Compound & Symmetry & Case & Method & Remark & Result \\
\hline
Mo3Al & Pm-3n & Si on Al's site & r2SCAN meta-GGA & - & QTAIM atomic charge q(Si) -0.65 e; Si magnetic moment 0 μB; V_rel -2.3 Å^3; d_min(Si-Mo) 2.75 Å \\
the aqueous cleavage of the Si-C bond of Si(OH)F2-CH2SiH3 (a cluster model of SiC or SiCO) by two HF & - & 3 further explicit waters, etchant at 1 mol/L, its parts already together, a second alternative to the lowest path found, associative path & ωB97M-V/C-PCM//B3LYP-D4 & this method missed its lab check & ΔG‡ at 25 °C (maximum rise in G from the reactants or any prior minimum) 152.8 kJ mol⁻¹ \\
bare β-Ga2O3(010) & - & etch step Cl2(g) → Cl (on 1 O) + Cl (on 2 Ga), with the surface's O-Ga formed (Cl2 breaking its Cl-Cl bond), 1.37 nm² cell & transition-state theory on r2SCAN+rVV10 & not checked against measurements; the surface is metastable, as it has a lower form & common logarithm of the rate coefficient in s⁻¹ for crossing the barrier from the adsorbed state at 25 °C 10.9; common logarithm of the rate coefficient in s⁻¹ for crossing the barrier from the adsorbed state at 250 °C 11.4; common logarithm of the rate coefficient in s⁻¹ for crossing the barrier from the adsorbed state at 600 °C 11.6 \\
oxygen vacancy (V_O) close to the interface between amorphous La2O3 and amorphous HfO2 & - & interface 1, depth 4.3 Å into a-HfO2, 3 hafnium neighbors & HISS & one site in one model; shallow levels aren't counted; a nearby site is lower; a lower state of another sort isn't counted; includes a wider rearrangement of the stack; a lower structure may be missing & most stable defect charge state with the Fermi energy at the amorphous La2O3 valence-band edge 2 e; charge state of lowest formation energy at the conduction band minimum of amorphous La2O3 0.00 e \\
TeO2F(OH)²⁻ (aq) & - & seesaw geometry, singlet state & ωB97M-V/SMD//B3LYP-D4 with no outer waters & - & intrinsic atomic orbital partial charge on tellurium 1.95 e; fluorine ligand partial charge from intrinsic atomic orbital analysis -0.81 e; hydroxide ligand IAO charge -0.66 e; average IAO charge per oxo ligand -1.24 e; highest IAO charge on any H atom 0.367 e \\
SiH2SiH2_ad → 2 SiH2_ad on Si/Ti-terminated Ti5Si3(0001) & - & - & RPBE//rev-vdW-DF2 & the program warned about an electronic state & reaction barrier measured from the adsorbed reactant 0.84 eV \\
amorphous In-Ga mixed oxide with a molar In-to-Ga ratio of 1:2 & - & O atom (bonded to 2 In and 1 Ga; 3.58 Å from the defect) at interstitial H (charge -1; as a hydroxyl; nearest metals Ga at 2.4 Å, Ga at 2.6 Å, In at 2.6 Å, Ga at 2.7 Å and In at 3.0 Å) & LAK on r2SCAN geometries & such values missed their lab check; a learned potential made the glass; metals trap two of the electrons, and in HSE06 such forms are almost never as stable as charge +1 & ¹⁷O quadrupolar coupling constant C_Q 2.59 MHz \\
monoclinic tetraboron carbide & Cm & Pt interstitial defect & DD-RSH-CAM & a lower state may be missing; spin-orbit coupling matters here, and is left out; less sure for a partly filled d or f shell; this method missed its lab check & (2+/+) charge transition level above the VBM 0.47 eV; (2+/+) charge transition level below the CBM 3.55 eV; (+/0) charge transition level above the VBM 0.98 eV; (+/0) charge transition level below the CBM 3.03 eV; (0/2-) charge transition level above the VBM 3.19 eV; (0/2-) charge transition level below the CBM 0.82 eV \\
amorphous In-Ga mixed oxide with a molar In-to-Ga ratio of 1:1 & - & In atom (neighbours O at 2.07, 2.08, 2.09 and 2.31 Å; H at 1.83 Å; nearest metal In at 3.28 Å; 1.83 Å from the defect) at an O vacancy holding one H (charge -1; as H on metal; the missing O was bonded to 3 In and 1 Ga; nearest metals Ga at 1.7 Å, In at 2.0 Å, In at 2.4 Å, In at 2.7 Å and In at 2.9 Å) & LAK ΔSCF on r2SCAN geometries & not checked against measurements; a learned potential made the glass; the structure isn't a minimum in HSE06; it may ionize in a larger cell; metals trap two of the electrons, and in HSE06 such forms are almost never as stable as charge +1; without the cell's charged background, about 0.2 eV higher per unit of positive charge & ΔEB(In 3d) with respect to the pristine-film In average -0.14 eV \\
I-covered TiN(100) at a coverage of 8.4 I atoms/nm², starting from the clean surface & - & removal of one surface atom as TiI4(g), 0.71 nm² surface cell & rev-vdW-DF2//r2SCAN+rVV10 & not checked against measurements; an upper bound & energy of removal at the most favourable site found, using surface ligands where any are needed 3.28 eV \\
intermediate in the gas-phase protonolysis reaction MoO(NH2)3Cl + NH3 → MoO(NH2)4 + HCl & - & singlet, whose only reacting bonds are the old H-N and the new Mo-N, off the path & ωB97X-D3(BJ) & - & scissile Mo–Cl bond distance 3.81 Å; molybdenum-chlorine bond order from Mayer analysis for the bond that the reaction breaks 0.07; scissile H–N bond distance 1.05 Å; hydrogen-nitrogen bond order from Mayer analysis for the bond that the reaction breaks 0.87; Mo-N bond distance (bond that forms during the reaction) 2.37 Å; Mayer bond order of the Mo–N bond formed in the reaction 0.44 \\
Si3H8* → SiH3SiH2SiH2* + H* elementary reaction on Si-terminated PtSi ((011) facet, axes b < a < c) with an F precoverage of 5.1 per nm² & - & surface cell area 1.58 nm² & RPBE//rev-vdW-DF2 & - & reverse activation energy relative to the separately adsorbed products 0.50 eV \\
gaseous Co(NH2)(cod)⁺ & - & quartet, cation of: amido(1,5-cyclooctadiene)cobalt & ωB97X-D3(BJ) & - & Hirshfeld partial charge on cobalt 0.43 e; stockholder (Hirshfeld) charge on the amido ligand -0.06 e; Hirshfeld fragment charge, 1,5-cyclooctadiene 0.63 e; Hirshfeld spin population ρ_spin(Co) 2.52; Hirshfeld spin density on the amido ligand 0.38; Hirshfeld spin population on the 1,5-cyclooctadiene ligand 0.11 \\
amorphous Si2N2O slab with 1.7 NH2/nm², 3.4 OH/nm² and 3.4 NH/nm² on its surface & - & Al atom (bonded to 3 Cl, and to O of the surface) of intact adsorbed AlCl3, adsorption density 0.85 nm⁻² & PBEsol ΔSCF on r2SCAN+rVV10 geometries & its lab check passed, but had no case like this; one small patch, and a learned potential made the glass; the surface is metastable, as it has a lower form; its calibration, in a metal, may not carry over; a bond of the surface opens & Al 2p3/2 BE (vs. E_vac of the adsorbate-free surface, one-point calibration to experiment) 78.80 eV \\
amorphous SiO2 between W(110) electrodes with 1.8 more O per nm² & - & added O atom (bonded to 3 W at 1.99 to 2.13 Å; 1.2 Å outside the electrode's outer plane) at interstitial O (1.2 Å outside the electrode's outer plane) in a stack & r2SCAN ΔSCF & atoms' shifts narrowly missed their lab check; one small model of the interface; the stack has a lower, rebuilt form; the oxide's binding energies are probably too high & O 1s BE (vs. EF, calibrated to one measured line) 530.43 eV \\
bare W(110) & - & surface W atom (bonded to H and 10 W, and to C of the adsorbate; level with the adsorbate-free surface's top heavy atom) beside intact adsorbed butanal, coverage 0.88 per nm² & r2SCAN ΔSCF on r2SCAN+rVV10 geometries & its lab check passed, but had no case like this & W 4f7/2 binding energy (referenced to the Fermi level, calibrated to one measured line) 31.22 eV; tungsten 4f7/2 core-electron binding energy shift (ΔCEBE) from the same level in the substrate -0.17 eV; W 4f7/2 initial-state shift vs. the substrate line -0.02 eV; W 4f7/2 final-state shift vs. the substrate line -0.15 eV \\